When F bound to the Zr vacancy in ZrN (zirconium(III) nitride) [Fm-3m] (3 Zr and 4 N around the fluorine atom) is calculated with r²SCAN, the shortest F-Zr distance is 2.18 Å, the shortest F-N distance is 2.23 Å and the distance of F from the nearest ideal Zr site (a vacated one) is 1.37 Å.